Simulation summary

## Pd_4 on OH-covered monoclinic HfO₂(-111) (terminal OH: 2.3 nm⁻², bridging OH: 2.3 nm⁻²), lowest-lying isomer found, unreacted with the support
HSE06+D3(BJ)//r²SCAN+rVV10 results
remark: the same calculation in r2SCAN+rVV10 missed its lab check; may include a change of the surface itself
average adatom–adatom binding energy per atom of the cluster, isolated-adatom reference (positive = attractive): 0.06 eV
Eb/n relative to isolated gas-phase atoms (positive = bound): 2.23 eV
energy cost of dividing into two surface-bound clusters with 2 and 2 atoms: 0.92 eV

## silylated SiO₂ (α-cristobalite, (101) face) with 2.4 –OSi(CH₃)₃ and 2.4 residual OH per nm², C atom (in a molecule with no bond to the surface; bonded to 3 H and N; one of 4 alike) of intact adsorbed W(NtBu)2(NMe2)2, θ = 0.61 nm⁻²
r²SCAN on r²SCAN+rVV10 geometries results
remark: one of several forms of this termination
net Bader charge of the carbon atom in the ground state: 0.33 e
QTAIM charge of C in the presence of the core hole, including the hole's charge: -0.79 e
ΔN_Bader of the adsorbate (core-hole state minus ground state, overestimates charge transfer): 0.05
spread of the C 1s initial-state shifts across like atoms (highest minus lowest): 0.36 eV

## c-BP, Ca on the B site
r²SCAN with HSE06 band edges results
remark: this method missed its lab check
(0/-1) acceptor level above the valence band: 1.54 eV
(0/-1) acceptor level below the conduction band: 0.42 eV

## silver replacing one host atom in the outermost plane of the molybdenum (100) surface
rev-vdW-DF2 results
remark: this method missed its lab check on pure metals
substitutional energy of Ag at the Mo site (μ_Ag and μ_Mo from the pure solids): -0.67 eV
E_seg (vs. equivalent site 4.6 Å deep, negative when this site is preferred): -2.67 eV

## an adatom of S on free-standing monolayer InSe
dielectric-dependent range-separated hybrid r²SCAN results
remark: the defect holds the carrier little better than the perfect sheet does; the same atoms are lower as another defect; a charge is only barely stable; such values missed their lab check
(+1/0) donor level above the valence band: 0.30 eV
(+1/0) donor level below the conduction band: 2.88 eV
position of the +1/0 defect transition level relative to E_vac: -6.65 eV

## V_C close to the interface between nitrided SiO₂ and the polar faces of 4H-SiC, 5.8 Å into the 4H-SiC from interface 2, the C face, (000-1), of 4H-SiC against nitrided SiO2, at a site bonded to 4 Si
HSE06 results
remark: one site in one model; a metastable level; this method missed its lab check; includes rebonding
vertical (-1 → -2) level relative to the valence band maximum of 4H-SiC: 3.43 eV
Franck-Condon shift in the final state of the -1 → -2 charge transition: 0.68 eV
vertical (-2 → -1) level relative to the valence band maximum of 4H-SiC: 2.16 eV
Franck-Condon shift in the final state of the -2 → -1 charge transition: 0.59 eV
mass-weighted atomic displacement on charge capture or emission, ΔQ (-1/-2): 3.1 amu^½ Å

## HF₂⁻-mediated Ti–O bond cleavage in the TiF₃-OSi(OH)₃ cluster model of titanium silicate in aqueous solution, extra explicit waters: 3, etchant: 1 M, path: new group binds to the metal first
LC-ωPBE-D3(BJ)/SMD//B3LYP-D4 results
remark: this method missed its lab check; the metal has fewer neighbors than in many solids, so may react far more easily than its film; the metal may hold too few waters; ωB97M-V's barriers on metals are below measured ones; forms with a further bridge, which can be much lower, were left out
activation free energy at 25 °C (largest rise from the reactants or any earlier minimum): 34.1 kJ/mol
log10 of the pseudo-first-order Eyring rate constant per bond in s⁻¹ at 25 °C and 1 mol/L etchant: 6.8

## reaction of WH(O)F₃ with H₂ to form WH₂(O)F₂ and HF in the gas phase
PW6B95-D3(BJ)//ωB97X-D3(BJ) results
remark: the same calculation in ωB97M-V missed its lab check on transition metals' reaction enthalpies
298 K reaction enthalpy: 107.0 kJ/mol

## hexagonal La2O3 (P-3m1), Al on La's site next to a vacancy of O, charge +1, spin 1/2, on the O site with 6 La at a mean 2.73 Å, about Cs symmetry, nucleus: La with 6 O at 2.32 to 2.70 Å, 4.15 Å from the atom with the most spin, mean of 2 alike
HSE06 results
remark: the isotropic part lacks core polarization
¹³⁹La A-tensor principal component (smallest in magnitude): 93.3 MHz
¹³⁹La A-tensor principal component (intermediate in magnitude): 94.5 MHz
¹³⁹La A-tensor principal component (largest in magnitude): 143 MHz

## h-BN, Be–vacancy defect pair (Be_B–V_N), at the experimental lattice parameters, charge state +2
r²SCAN results
remark: such values missed their lab check, which had only other elements
boron 1s initial-state core-level shift (CLS) in binding energy with respect to the pristine crystal, for the one atom with the lower value among 2 inequivalent types 3.5 Å from the center of the defect: 1.77 eV
initial-state chemical shift of the boron 1s binding energy, referenced to the perfect lattice, for the atom with the higher value of 2 distinct kinds lying 3.5 Å from the centre of the defect: 2.30 eV
initial-state B 1s core-level shift ΔEB with respect to the perfect crystal for the atom at 3.6 Å from the defect centre: 0.99 eV
initial-state B 1s core-level shift ΔEB with respect to the perfect crystal for the atom at 3.8 Å from the defect centre: 2.38 eV
initial-state B 1s core-level shift ΔEB with respect to the perfect crystal for the atom at 4.1 Å from the defect centre: 0.92 eV

## diamond cubic Si, Au–Si defect pair (Au_Si–Siᵢ), M_tot = 1 μ_B at q = 0, M_tot = 0 μ_B at q = -1, metastable state at q = 0
HISS results
remark: it has rearranged away from the named sites; one charge is never the lowest (negative U); this method missed its lab check
(0/-1) acceptor level above the valence band: 0.88 eV
(0/-1) acceptor level below the conduction band: 0.54 eV

## saddle point for the gas-phase Ga(C₂H₅)₃ + GeH₄ → GaH(C₂H₅)₂ + GeH₃CH₂CH₃ ligand-exchange reaction, via the spin-singlet route
ωB97X-D3(BJ) results
breaking gallium–carbon bond distance: 2.21 Å
Mayer bond order (MBO) of the Ga–C bond being broken: 0.51
breaking germanium–hydrogen bond distance: 1.85 Å
Mayer bond order (MBO) of the Ge–H bond being broken: 0.34
Ga···H separation in the nascent bond: 1.66 Å
forming-bond Ga-H Mayer BO: 0.54

## Al₃Pd₂ (P-3m1), D513, (0001) plane sheared toward [-12-10], other stresses relaxed
PBEsol results
remark: the same calculation in r2SCAN missed its lab check; the indices depend on the axes' setting, which may be turned 180° about c from the usual one
theoretical strength in shear τth (first local maximum of the Cauchy stress): 9.45 GPa

## initially adsorbate-free Al(111) slab with O added at an areal density of 7.3 nm⁻², recoil ejection of Al from the surface, outward kick perpendicular to the surface on the Al atom (8 Al-Al plus 2 Al-O surface bonds, 0.70 Å below the top atom), 0.83 nm² supercell at 0 K
RPBE on r²SCAN geometries results
remark: the same calculation in r2SCAN missed its lab check on differences between elements' cohesive energies
single-point removal energy of neutral Al with no geometry optimization: 5.27 eV

## amorphous In-Zn oxide (In:Zn = 5:1), O atom (bonded to 4 In at 2.14 to 2.28 Å), defect-free, quenched sample 4
LAK on r²SCAN geometries results
remark: such values missed their lab check; a learned potential made the glass; the sign means little, as η is near 1
nuclear quadrupole coupling constant C_Q of ¹⁷O: -1.46 MHz

## α-Al₂O₃ (R-3c), Hf–Zn defect pair (Hf_Al–Zn_Al), charge -1, spin 1/2, about C1 symmetry, nucleus: O with 2 Al at 1.78 to 1.88 Å, 1 Zn at 1.96 Å and 1 Hf at 2.13 Å, 2.13 Å from the atom with the most spin
PBEsol on HSE06 geometries results
Fermi contact hyperfine coupling a_iso of ¹⁷O: -28.9 MHz
uniaxial hyperfine constant b of the oxygen-17 nucleus (A∥ = a + 2b): -3.77 MHz
¹⁷O quadrupole coupling constant: 2.33 MHz
spin density integrated over the atom's Voronoi cell: 0.045 electrons